| Compound | Symmetry | Case | Theory | Remark | Result |
|---|---|---|---|---|---|
| zinc-blende ZnSe | F-43m | diffusion of interstitial Hf, q=+2 | r2SCAN | - | migration barrier (in all three dimensions) 0.73 eV |
| bixbyite scandium oxide | - | Sc vacancy hopping, q=-3 | HSE06 | not checked against measurements | migration barrier (one hop, over the shortest distance, 3.24 Å) 2.76 eV |
| zinc-blende cadmium telluride | - | diffusion of interstitial Pt, q=0 | RPA+ on r2SCAN's orbitals | this method missed its lab check | migration barrier (in all three dimensions) 0.53 eV |
| zircon-type hafnium silicate | I41/amd | diffusion of interstitial N, q=-3 | HSE06 | - | migration barrier (along [0 1 0]) 1.66 eV |
| InAlSb2 | P-4m2 | Al migration by the vacancy mechanism, charge: 3, path: the easiest | r2SCAN+rVV10 on a learned potential's paths | - | migration barrier 1.80 eV |
| hexagonal boron nitride | P63/mmc | diffusion of interstitial Sb, q=-1 | r2SCAN | The lowest form's or the saddle's largest moves, in the smaller cell and then in HSE06, add up to over 0.8 Å, so HSE06's value is less sure | migration barrier (within the (0 0 1) plane) 0.02 eV |
| α-quartz germanium dioxide | - | diffusion of interstitial Ag, q=+1 | CCSD(T) embedded in RPA+ | this method missed its lab check | migration barrier (along [0 0 1]) 0.13 eV |
| bixbyite yttrium oxide | Ia-3 | diffusion of interstitial Sn, q=0 | r2SCAN | The lowest form's or the saddle's largest moves, in the smaller cell and then in HSE06, add up to over 0.8 Å, so HSE06's value is less sure | migration barrier (in all three dimensions) 1.54 eV |
| zinc-blende ZnS | F-43m | Zn-vacancy-assisted migration of Zn-site Ga, q=-1 | HSE06 | - | migration barrier (in all three dimensions) 1.64 eV; top of the highest hop in which the guest moves 1.64 eV |
| rutile titanium dioxide | - | diffusion of interstitial Ca, q=+2 | r2SCAN | The test that the top is a first-order saddle didn't settle; this method missed its lab check | migration barrier (along [0 0 1]) 1.29 eV |
| diamond-cubic carbon | - | diffusion of interstitial Mn, q=0, unpaired electrons: 1 | HSE06 | If the spin changes on the way, to 3 unpaired electrons, the barrier in r2SCAN could be as low as 1.38 eV; If the spin changes on the way, to 3 unpaired electrons, the barrier in HSE06 could be as low as 0.82 eV | migration barrier (in all three dimensions) 1.34 eV |
| fluorite-type calcium fluoride | Fm-3m | diffusion of interstitial Pd, q=0 | r2SCAN | - | migration barrier (in all three dimensions) 0.77 eV |
| Ge | Fd-3m | Zn migration by the interstitial mechanism, diamond-cubic, charge +2 | r2SCAN | - | migration barrier (in all three dimensions) 0.18 eV |
| C54 titanium digermanide | Fddd | diffusion of interstitial Ge, path: the easiest | r2SCAN on a learned potential's paths | - | migration barrier 0.02 eV |
| zinc-blende aluminum arsenide | - | As-vacancy-assisted migration of As-site S, q=+2 | RPA+ on r2SCAN's orbitals | The guest and the vacancy have formal charges of one sign, so they may repel, and be kept together only by the definition; this method missed its lab check | migration barrier (in all three dimensions) 2.43 eV |
| wurtzite aluminum nitride | - | diffusion of interstitial He, q=0 | HSE06 | this method missed its lab check | migration barrier (along [0 0 1]) 1.74 eV |
| Ga2O3 | - | Zr migration by the interstitial mechanism, β-phase, charge +4 | RPA+ on r2SCAN's orbitals | In r2SCAN a form with the displaced host atom further from the guest, or the host further rearranged, lies up to 0.2 eV below the lowest compact form; this method missed its lab check | migration barrier (along [0 1 0]) 1.42 eV |
| tetragonal strontium titanate | - | diffusion of interstitial Ge, q=+4 | HSE06 | r2SCAN's value in the smaller cell, where this and the later corrections are taken, differs from the larger cell's by 0.22 eV; this method missed its lab check | migration barrier (in all three dimensions) 0.89 eV |
| ZrN | Fm-3m | F migration by the vacancy mechanism, rock-salt, on N's site, paired with a vacancy of N | r2SCAN | - | migration barrier (in all three dimensions) 2.50 eV; top of the highest hop in which the guest moves 1.01 eV |
| α-quartz silica | P3221 | diffusion of interstitial Zn, q=+2 | r2SCAN | - | migration barrier (along [0 0 1]) 0.10 eV; upper bound on the migration barrier (in all three dimensions) 1.31 eV |
| ordered zinc-blende InGaAs2 | - | diffusion of interstitial C, q=0, unpaired electrons: 2 | RPA+ on r2SCAN's orbitals | The search reached its limit of time before it had tried every likely hop, so a lower path is likelier than usual; In r2SCAN, with 0 unpaired electrons, a form that isn't compact lies up to 0.2 eV below the one that the barrier counts from; In r2SCAN, at the highest saddle, a mostly filled level lies 0.22 eV above the host's conduction edge, so with that method's gap the defect may not hold this charge there; In HSE06 the form with 0 unpaired electrons is 0.08 eV lower, and its own barrier is 0.68 eV | migration barrier (within the (0 0 1) plane) 0.73 eV |
| MoS2 | P63/mmc | Se migration by the vacancy mechanism, bulk 2H, on S's site, paired with a vacancy of S, charge 0 | r2SCAN | At the highest saddle the closed shell isn't the lowest electronic state; If the spin changes on the way, to 2 unpaired electrons, the barrier in r2SCAN could be as low as 2.49 eV; If the spin changes on the way, to 2 unpaired electrons, the barrier in HSE06 could be as low as 2.41 eV | migration barrier (within the (0 0 1) plane) 2.70 eV; top of the highest hop in which the guest moves 2.38 eV; upper bound on the migration barrier (in all three dimensions) 4.92 eV |
| 4H-silicon carbide | P63mc | C-vacancy-assisted migration of C-site N, q=-1 | HSE06 | - | migration barrier (within the (0 0 1) plane) 3.84 eV; top of the highest hop in which the guest moves 3.45 eV |
| Y5Mo2O12 | C2 | Y vacancy hopping, ion charge: 3, path: the easiest | HSE06 on a learned potential's paths | - | migration barrier 2.73 eV |